Zr6CoIn2 (P-62m)
functional: r²SCAN
DOS within ~0.4 eV of EF: 1.061 states/eV per atom